Simulation summary

When P21/c-phase Hf₀.₅Zr₀.₅O₂ with 6.25% of the cation sites taken by V and 3.12% of the anion sites taken by N (fully relaxed Hf₁₅Zr₁₅V₂O₆₂N₂ supercell, one special quasi-random structure) is calculated with PBEsol (remark: not checked against measurements), the energy difference from the polar Pca2_1 phase, E − E(Pca2_1) is -60.3 meV per formula unit.
We ran HSE06 on V_O near the a-HfO₂/a-Al₂O₃ interface (with the Fermi level at the a-HfO₂ VBM and O₂ molecules as reference state, 0.5 Å into a-HfO₂ from interface 2, bonds to 1 aluminum and 3 hafnium) (remark: one site in one model; not checked against measurements) and found that its formation energy (q = +1) is 2.60 eV, its formation energy (q = 0) is 5.97 eV and its formation energy (q = -1) is 10.79 eV.
When a C atom (bonded to H and 2 C; one of 3 alike) of gaseous tris(acetylacetonato)iridium (Ir(acac)3) (isolated molecule) is calculated with PBEsol ΔSCF on r2SCAN+rVV10 geometries (remark: its lab check passed, but lacked some of these elements), the vacuum-referenced C 1s core-level binding energy calibrated against one experimental peak is 289.29 eV and the C 1s XPS peak shift in binding energy, referenced to C with 4 bonded H neighbours in CH₄ vapour is -1.55 eV.
We ran r2SCAN+rVV10//rev-vdW-DF2 on TaBr5 adsorbed on Al-terminated Al3Ta(110) (remark: the same calculation in rev-vdW-DF2 missed its lab check on binding energies) and found that its ΔG of adsorption at 200 °C and a pressure of 10 Pa, harmonic adsorbate model is -1.25 eV, its ΔG of adsorption at 300 °C and a pressure of 10 Pa, harmonic adsorbate model is -0.98 eV and its ΔG of adsorption at 400 °C and a pressure of 10 Pa, harmonic adsorbate model is -0.71 eV.